{"compound": "rhombohedral Bi4Te3 (bismuth telluride)", "space_group": "R-3m", "method": "GFN1-xTB (tight binding)", "volume [Å³ per atom]": 31}
{"compound": "tetragonal MnPdNiGa intermetallic", "space_group": "I-4m2", "system": "(001) in-plane biaxial strain of +2%", "method": "PET-OMat-S (machine-learned potential)", "volume [Å³ per atom]": 14}
{"compound": "tetragonal SrPtCd6 intermetallic", "space_group": "P4/mmm", "method": "MACE-MPA-0 (machine-learned potential)", "energy of formation [eV per atom]": -0.2}
{"compound": "CsWSO6", "space_group": "P312", "method": "PET-OMat-S (machine-learned potential)", "volume [Å³ per atom]": 16}
{"compound": "monoclinic GdNbO4 (gadolinium niobium oxide)", "space_group": "C2/c", "method": "HSE", "hole mass (harmonic mean over directions) [m_e]": 1.570, "largest spin moment on one atom [μB]": 6.940}
{"compound": "monoclinic C12H12S4", "space_group": "P2_1/c", "system": "under an applied pressure of 2 GPa", "method": "rVV10", "remark": "doubtful: the cell isn't fully relaxed", "calculated smallest direct gap [eV]": 1.145}
{"compound": "tetragonal Ti5Co4Al intermetallic", "space_group": "P4/mmm", "method": "mBEEF", "remark": "doubtful", "density of states within about 0.2 eV of the Fermi level [states/eV per atom]": 0.655, "spin polarisation near the Fermi level [%]": 34.04}
{"compound": "tetragonal LaSnO2Br", "space_group": "I4mm", "method": "GGA-PBEsol", "lattice constant a [Å]": 4.018, "lattice constant c [Å]": 12.24, "density [g/cm³]": 6.212, "mean distance to the nearest neighbour [Å]": 2.486}